formula; symmetry; system; method; minimum optical phonon frequency ω_min at the Γ point (imaginary modes negative) [cm^-1]
ScAgPdIn; I-4m2, tetragonal; on the lattice of ScIrPdIn; PBEsol; 116.7
NbMoPd; P4/nmm, tetragonal; +2% biaxial strain in the (001) plane; r2SCAN; 96.80
Ba2LaNbO6; I4/m, tetragonal; -; HSE06; -52.42
Si4C3Ge; I-42m, tetragonal; -0.5% uniaxial strain along [110]; PBEsol; 207.5